Calculated properties

## (010) YF3, reaction Y(Me2amd)2* + F* → Y vacancy + YF(Me2amd)2(g) (Me2amd = N,N'-dimethylacetamidinate) at a top Y atom (originally bonded to 8 F), cell area 1.66 nm²
r2SCAN+rVV10 results
remark: not checked against measurements; a state may be metastable
etch product desorption energy: 5.51 eV

## alpha-AlF3 (01-12), 5-fold coordinated site, reaction Al(py)* + 3 F* → Al vacancy + AlF3(py)(g) (py = pyridine) at a top Al atom (originally bonded to 5 F), cell area 1.92 nm²
rev-vdW-DF2//r2SCAN+rVV10 results
remark: not checked against measurements
etch product desorption energy: 4.93 eV

## (10-10) LaCl3, reaction La(PMe3)* + 3 Cl* → La vacancy + LaCl3(PMe3)(g) at a top La atom (originally bonded to 8 Cl), cell area 1.96 nm²
RPBE//r2SCAN+rVV10 results
remark: not checked against measurements
etch product desorption energy: 1.78 eV

## amorphous HfF4 (a-HfF4), reaction Hf(TMEDA)* + 4 F* → Hf vacancy + HfF4(TMEDA)(g) (TMEDA = tetramethylethylenediamine) at a top Hf atom (originally bonded to 6 F), cell area 1.39 nm²
r2SCAN+rVV10 results
remark: not checked against measurements; one site of one small amorphous model
etch product desorption energy: 3.23 eV

## bare beta-Ga2O3(010), reaction GaCl3(py)2* + 3 H* (on O) → Ga vacancy holding 3 H + GaCl3(py)2(g) (py = pyridine) at a top Ga atom (originally bonded to 3 O), cell area 1.37 nm²
HSE06-D3(BJ)//r2SCAN+rVV10 results
remark: not checked against measurements; a state may be metastable; crowded by its periodic images; the surface is metastable, as it has a lower form
etch product desorption energy: 3.18 eV

## (001) CuCl2, reaction Cu(dmae)2* → Cu vacancy + Cu(dmae)2(g) (dmae = 2-dimethylaminoethoxide) at a top Cu atom (originally bonded to 4 Cl), cell area 1.67 nm²
rev-vdW-DF2//r2SCAN+rVV10 results
remark: not checked against measurements; a ligand is more a radical than an anion; a lower magnetic state may exist; a state may be metastable; its electronic state is in doubt
etch product desorption energy: 2.32 eV

## a-Al2O3 with 7.2 F/nm², reaction Al(Me2amd)3* → Al vacancy + Al(Me2amd)3(g) (Me2amd = N,N'-dimethylacetamidinate) at a top Al atom (originally bonded to 2 O and 2 F), cell area 1.11 nm²
ωB97M-V//r2SCAN+rVV10 results
remark: not checked against measurements; crowded by its periodic images; one patch of a glass that a learned potential made; the surface is metastable, as it has a lower form
etch product desorption energy: 3.20 eV

## SnF4(001), reaction Sn(OCH3)* + 3 F* → Sn vacancy + SnF3(OCH3)(g) at a top Sn atom (originally bonded to 6 F), 1.65 nm² cell
HSE06-D3(BJ)//r2SCAN+rVV10 results
remark: not checked against measurements
etch product desorption energy: 4.21 eV

## (100) surface of β-ZrF4 with one ZrF4 unit added, reaction Zr(py)2* + 4 F* → ZrF4(py)2(g) (py = pyridine) at the added Zr atom (originally bonded to 6 F), cell area 1.54 nm²
ωB97M-V//r2SCAN+rVV10 results
remark: not checked against measurements; a state may be metastable; crowded by its periodic images
etch product desorption energy: 2.99 eV

## a-HfO2 with 6.7 F/nm², reaction Hf(CH3)3* + F* → Hf vacancy + HfF(CH3)3(g) at a top Hf atom (originally bonded to 5 F and 1 O), cell area 1.19 nm²
ωB97M-V//r2SCAN+rVV10 results
remark: not checked against measurements; one patch of a glass that a learned potential made; the surface is metastable, as it has a lower form
etch product desorption energy: 3.86 eV

## (0001) LaF3, reaction La(TMEDA)* + 3 F* → La vacancy + LaF3(TMEDA)(g) (TMEDA = tetramethylethylenediamine) at a top La atom (originally bonded to 9 F), cell area 1.33 nm²
ωB97M-V//r2SCAN+rVV10 results
remark: not checked against measurements
etch product desorption energy: 6.10 eV

## fluorinated wurtzite ZnO(10-10) with 11.9 F/nm², reaction ZnBr* + F* → Zn vacancy + ZnFBr(g) at a top Zn atom (originally bonded to 4 F and 1 O), cell area 1.34 nm²
RPBE//r2SCAN+rVV10 results
remark: not checked against measurements; the surface is metastable, as it has a lower form
etch product desorption energy: 1.10 eV

## (100) crystal face of the δ form of ZnCl2, reaction Zn(C2H5)* + Cl* → Zn vacancy + ZnCl(C2H5)(g) at a top Zn atom (originally bonded to 4 Cl), cell area 1.82 nm²
r2SCAN+rVV10 results
remark: not checked against measurements
etch product desorption energy: 1.83 eV

## amorphous HfOF2 (a-HfOF2), reaction Hf(hfac)* + 3 F* → Hf vacancy + HfF3(hfac)(g) at a top Hf atom (originally bonded to 6 F), cell area 1.39 nm²
HSE06-D3(BJ)//r2SCAN+rVV10 results
remark: not checked against measurements; a state may be metastable; one site of one small amorphous model
etch product desorption energy: 2.74 eV

## (10-14) NiCl2, reaction Ni(PF3)* + 2 Cl* → Ni vacancy + NiCl2(PF3)(g) at a top Ni atom (originally bonded to 5 Cl), cell area 1.44 nm²
r2SCAN+rVV10 results
remark: not checked against measurements; another spin state is close in energy
etch product desorption energy: 3.43 eV

## fluorinated bixbyite Y2O3(111) with 3.1 F/nm², reaction Y(CH3)3* → Y vacancy + Y(CH3)3(g) at a top Y atom (originally bonded to 3 O and 3 F), cell area 1.94 nm²
r2SCAN+rVV10 results
remark: not checked against measurements; a state may be metastable
etch product desorption energy: 7.76 eV